Calculated properties

At the r2SCAN+rVV10 level, the reaction Si-H + NH3 → Si-NH2 + H2 of one molecule with one Si-H bond in hydrogenated amorphous SiCN with 21 atomic percent hydrogen (simulated as Si₄₆N₃₂C₂₆H₂₈) (at one 1.49 Å bond picked for a low transition state, with the attacked Si bonded to 1 H and 3 N, and the leaving H to 1 Si, with the molecule beside it, before it reacts) (remark: the glass is a bond-switching model) shows a partial charge of the attacked silicon from Bader analysis of 2.97 e, a q_Bader(leaving H) of -0.67 e, a q_Bader(N of the molecule) of -1.23 e and a Bader charge of the transferred hydrogen of 0.39 e. According to RPBE//rev-vdW-DF2, SiCH₃* on Ir(111) (remark: the same calculation in rev-vdW-DF2 missed its lab check) has a formation energy E_f with respect to gaseous CH₄, SiH₄ and H₂ of -1.53 eV. At the HSE06 level, a pair made of an O-site vacancy and substitutional Sn on the Hf site in monoclinic hafnia (#14) (O site surrounded by 3 Hf atoms averaging 2.08 Å away, m_tot(q = +2) = 0 μB, m_tot(q = +1) = 1 μB, q = +1 not in its ground-state configuration) (remark: one charge is never the lowest (negative U)) shows a ΔQ (+2/+1) of 3.96 amu^½ Å and a ΔR_max between charge states +2 and +1 of 0.43 Å. According to r2SCAN+rVV10 with PBEsol's Born charges and ε∞, TiO₂ in the rutile structure ((110) film strained 25% of the way to the lattice of WO2, space group Imma, the ideal rutile cell's axes a ≤ b, single domain at 0 K and fixed strain) (remark: this method missed its lab check; undoped rutile TiO2 comes out much too soft) has an average static dielectric constant of 174, a static dielectric constant perpendicular to the film of 137, a static dielectric constant along a of 144, a static ε_r along b of 144 and a static ε_r along c of 233. According to PBE0-D3(BJ)//ωB97X-D3(BJ), the gas-phase ligand exchange Sc(MeCp)3 + AlH3 → ScH(MeCp)2 + AlH2(MeCp) (remark: not checked against measurements) has an enthalpy of reaction at 298 K of 17.8 kJ/mol. At the rev-vdW-DF2 level, the dissociation step *CH₂OH → *CH₂ + *OH on the (0001) facet of Ru (remark: not checked against measurements) shows a reaction energy relative to isolated adsorbed species, without coadsorbate interactions of -0.90 eV. At the r2SCAN+rVV10 level, polar orthorhombic (space group No. 29) ZrO₂ with Ge on 6.25% of cation sites, the dopants arranged to fill adjacent cation planes normal to c in turn (no external stress, supercell composition Zr₃₀Ge₂O₆₄) shows a density of 5.982 g cm⁻³ and an effective polar phonon frequency of 277 1/cm. According to ωB97M-V/SMD//B3LYP-D4, the aqueous cleavage of the Si-O bond of Si(OSiH3)F2-OSiH3 (a cluster model of SiO2) by HF (2 further explicit waters, etchant at 1 mol/L, associative path) (remark: this method missed its lab check; the change with temperature is unreliable; rough, as its top isn't a saddle) has a largest free energy barrier at 80 °C measured from the reactants or any preceding minimum of 54.1 kJ/mol and a log10(k_Eyring/s⁻¹) per bond at 80 °C with 1 mol/L etchant of 4.9. At the r2SCAN-D4//ωB97X-D3(BJ) level, the NiH + H⁺ + 2e⁻ channel in the electron ionization of gas-phase NiH₂ (remark: not checked against measurements; a ground state's spin is unsure) shows a thermodynamic threshold (T = 0 K) of 15.82 eV. At the r²SCAN level, an O vacancy in amorphous In-Ga oxide (In:Ga = 1:2) (180-atom sample no. 8, Fermi level at the conduction band minimum, against ½O2) (remark: a learned potential made the glass; not checked against measurements) shows a defect formation energy at the lowest-energy site, q = 0 of 2.77 eV. According to HSE06//r2SCAN+rVV10, the reaction F(g) → F(surface) on initially bare Si0.5Ge0.5(100), with buckled dimers (p(2×2)), after adsorbing 9.8 F per nm² (surface unit cell of 1.23 nm²) (remark: r2SCAN+rVV10 missed its lab check on metals; a rebuilt layer, which a real surface needn't reach; one random arrangement of the alloy) has a mean reaction energy between zero coverage and this coverage of -5.18 eV. At the LAK on r2SCAN geometries level, an In atom (bonded to 6 O at 2.12 to 2.28 Å) in amorphous indium gallium oxide with an atomic In:Ga ratio of 3:1 (defect-free, melt-quenched sample 3) (remark: such values missed their lab check, which had only other elements; a learned potential made the glass) shows a ¹¹⁵In quadrupole coupling C_Q (eQV_zz/h) of 219 MHz. At the r²SCAN level, a pair made of the F interstitial and the C interstitial in diamond cubic silicon (charge 0, Cs symmetry, local vibrational mode: the 3rd highest of 3, mainly a stretch of Si-F) shows a harmonic isotopic shift Δν relative to ¹²C on ¹³C labeling of the defect's C atom of -0.9 1/cm and a Δω_harm (²⁸Si→³⁰Si, one Si at 1.65 Å from defect F) of -8.5 1/cm. At the PBE0-D3(BJ) on a saddle from the learned potential OrbMol-v2 level, the gas-phase insertion Zn(CH3)2 + SiCl2 → Zn(SiCl2CH3)(CH3) (remark: not checked against measurements; DFT didn't confirm this saddle) shows a singlet TS electronic energy with respect to the isolated reactants of -33.1 kJ/mol. According to HSE06, oxygen interstitial in melt-quenched amorphous InGaZnO₄ (270 K/ps) (at a site where it rests at charge 0 as a peroxide ion, with O bonded to Zn at 2.00 Å, In at 2.07 Å, Ga at 2.30 Å, and O bonded to Ga at 1.95 Å, In at 2.31 Å, In at 2.56 Å) (remark: a learned potential made the glass; not checked against measurements, and a related check on crystals missed; a single hole may be bound too weakly; one site in one model; includes a lasting rearrangement of the glass) has a charge-state transition level (-/2-) under the CBM of 1.31 eV and a charge-state transition level (-/2-) referenced to the VBM of 1.29 eV. At the HSE06 level, a Si dangling bond (backed by two Si and one O) with added OH near the interface of Al2O3 on Si(001) (interface 2 (lower Si(001) face in contact with Al₂O₃), 0.6 Å into the Si) (remark: one site in one model; the site was built around H, so may be tight; a lower structure may be missing; the passivant also bonds to other atoms; not checked against measurements) shows an E_b (positive if bound) relative to an isolated OH radical at fixed charge 0 of 5.10 eV, a binding energy (positive if bound) relative to a free OH radical (Fermi level at the VBM of Si) of 4.80 eV, a binding energy (positive if bound) relative to a free OH radical (Fermi level at mid-gap of Si) of 5.05 eV and a binding energy (positive if bound) relative to a free OH radical (Fermi level at the CBM of Si) of 4.48 eV. At the ωB97M-V//ωB97X-D3(BJ) level, the gas-phase dissociation GaCl(NEt2) → GaCl + NEt2 (remark: not checked against measurements) shows a BDE at 0 K of 0.72 eV. According to PBEsol on rescaled r2SCAN geometries, a free-standing 0.72 nm thick (100) film of NiAl (nickel monoaluminide) (#221) (5 atomic layers, Al-terminated on both sides, ordered F adlayer of 6.1 atoms/nm² on the top surface, T = 300 K, transport along [011]) (remark: not checked against measurements) has a ballistic conductance divided by width (G_b/W) of 7.87 G₀/nm, a conductance per unit cross-section in the ballistic limit of 0.852 ×10¹⁵ S/m², a ballistic conductance per unit area relative to bulk of 0.826 and a conductivity relative to bulk at the same constant relaxation time of 0.873. According to ωB97M-V/SMD//B3LYP-D4 with no outer waters, aqueous [CrF3(H2O)]⁻ (square planar, quintet) has a partial charge on Cr from IAO population analysis of 1.25 e, a mean IAO partial charge on the F ligands of -0.79 e, an IAO fragment charge of coordinated H2O of 0.12 e, a max q_IAO(H) of 0.433 e and an integrated spin density on Cr of 3.88. According to rev-vdW-DF2, HCOOH on Mo(110) with preadsorbed ethylbenzene (1.7 molecules/nm²) (1.75 nm² cell, PhEt: ethylbenzene) (remark: the search may have missed a lower arrangement of the layer) has a minimum bond length from adsorbed-species oxygen to surface molybdenum of 2.17 Å, a minimum bond length from adsorbed-species carbon to surface molybdenum of 2.20 Å, a longest O-C bond length in the adsorbate of 1.49 Å, a length of the C–H bond in the adsorbed state of 1.11 Å and a length of the O–H bond in the adsorbed state of 0.98 Å. At the rev-vdW-DF2//r2SCAN+rVV10 level, the reaction HfCl* + F* + HCl(g) → HfCl2* + HF(g) at a top Hf atom (originally bonded to 6 F) on (100) HfF₄ surface (surface unit cell of 1.52 nm²) (remark: not checked against measurements; a state may be metastable) shows a reaction energy ΔE for taking up the ligand of 0.40 eV. At the B2GP-PLYP-D3(BJ)//ωB97X-D3(BJ) level, dissociative electron attachment to gas-phase SiH₂(SH) forming SH⁻ and SiH₂ (remark: not checked against measurements) shows a thermodynamic threshold (T = 0 K) of 0.70 eV. At the scalar-relativistic LDA level, an isolated pair of neutral As and Nb atoms (lowest electronic state found, classical scattering by the repulsive part of the potential, by centre-of-mass energy) (remark: not checked against measurements) shows a momentum-transfer cross section at 100 eV of 4.43 Å², a momentum-transfer cross section at 300 eV of 2.76 Å², a momentum-transfer cross section at 1000 eV of 1.48 Å² and a momentum-transfer cross section at 3000 eV of 0.794 Å². According to r2SCAN+rVV10, Cu_n (n = 3) on an α-cristobalite SiO₂(101) slab with 4.9 surface Si-H bonds per nm² (most favorable stacked or standing-up configuration) has a minimum Cu–Cu distance within the cluster of 2.26 Å, a min. distance to a surface oxygen atom of 2.03 Å, a total Bader charge of the cluster of 0.05 e, a net Hirshfeld spin moment of the cluster of 0.8 μ_B and a binding energy of the cluster to the surface, relative to the free cluster in the same frozen geometry (positive if bound) of 1.06 eV. At the r²SCAN level, a pair made of interstitial O and the H interstitial in HfZrO₄ (HZO) (#7) (polar orthorhombic phase, Hf and Zr in alternate (001) planes, charge -3, atom: O with 3 Zr at 2.06 to 2.83 Å, 1 Hf at 2.08 Å and 5 O at 2.31 to 2.61 Å, part of the defect) shows a ground-state Bader charge of O of -1.25 e. According to PBE0-D3(BJ)//ωB97X-D3(BJ), electron ionization of gaseous HfCl₂(NH₂)₂ with neutral loss of HfCl₂(NH₂) to leave NH₂⁺ and 2 free electrons (remark: not checked against measurements) has a thermodynamic threshold (T = 0 K) of 15.59 eV. According to rev-vdW-DF2, cyclo[C(CHC)CHCHCHCH]* on Rh(111) has a q_ads (Bader) of -0.46 e, a change in work function due to adsorption of one adsorbate per 1.01 nm² of -0.93 eV and a highest unscaled harmonic adsorbate frequency ω_max of 3107 1/cm. At the r2SCAN + harmonic transition-state theory level, host-network oxygen near the interface of a-In₂O₃ covered by a-HfO₂ (1.6 Å into the amorphous In2O3 from interface 2, total charge +1, reaction: O-H → H on another O, sought towards the channel's middle) (remark: one path at one site in one model; only H's modes are counted; no tunnelling; not checked against measurements) shows a KIE (k_H/k_D) of the reverse reaction at 125 °C of 3.4 and a KIE (k_H/k_D) of the reverse reaction at 400 °C of 2.3. At the GGA-PBEsol level, β1-NiZn (at the r2SCAN equilibrium geometry) shows a resistivity–mean free path product for transport along a, constant-λ approximation of 13.2 ×10⁻¹⁶ Ω m², a ρ₀λ product along c (constant mean free path approximation) of 6.33 ×10⁻¹⁶ Ω m² and a resistivity-mean free path product ρλ in the constant-λ approximation (from the orientationally averaged conductivity) of 9.69 ×10⁻¹⁶ Ω m². At the HSE06 ΔSCF on r2SCAN geometries level, an In atom (neighbours O at 2.11, 2.14, 2.15, 2.19 and 2.23 Å; nearest metal Zn at 3.05 Å; 1.65 Å from the defect) at an O vacancy (charge +2; the missing O was bonded to 2 In and 2 Zn; nearest metals In at 1.6 Å, Zn at 2.8 Å, In at 2.8 Å, Zn at 3.2 Å and Zn at 3.2 Å) in amorphous indium zinc oxide with an atomic In:Zn ratio of 1:3 (remark: not checked against measurements; a learned potential made the glass; includes a lasting rearrangement of the glass; without the cell's charged background, about 0.2 eV higher per unit of positive charge) shows an In 3d core-level binding energy shift relative to the In average in the defect-free film of 0.65 eV. According to r²SCAN, substitutional Ir on the Si site in α-silicon nitride (#159) (6c Wyckoff site, 4 N neighbors, mean distance 1.74 Å) has a QTAIM charge of the Ir atom with the defect in the +2 charge state of 1.57 e, a QTAIM charge of the Ir atom with the defect in the +1 charge state of 1.49 e, a QTAIM charge of the Ir atom with the defect in the 0 charge state of 1.28 e, a QTAIM charge of the Ir atom with the defect in the -2 charge state of 0.63 e, a QTAIM charge of the Ir atom with the defect in the -3 charge state of 0.10 e and a QTAIM charge of the Ir atom with the defect in the -4 charge state of -0.33 e. At the HSE06 + one-dimensional multiphonon theory level, substitutional Sr on the Ga site in wurtzite gallium(III) nitride (#186) (total magnetic moment 1 μB for q = 0 and 0 μB for q = -1) (remark: the carrier changes its orbital on the way; from an extrapolated curve; near or past the s-wave limit, so it only shows fast capture; such values missed their lab check badly, and real capture can be far faster) shows a hole capture cross section by direct multiphonon emission at 300 K for the defect in charge state -1 of 8.8e-14 cm², a hole capture cross section by direct multiphonon emission at 150 K for the defect in charge state -1 of 1.6e-13 cm², a hole capture cross section by direct multiphonon emission at 450 K for the defect in charge state -1 of 6.1e-14 cm², a nonradiative hole capture coefficient at 300 K, direct multiphonon emission, for a centre initially in charge state -1 of 8.9e-07 cm³/s and an activation energy of the hole capture cross section near 300 K for charge state -1 of -0.02 eV.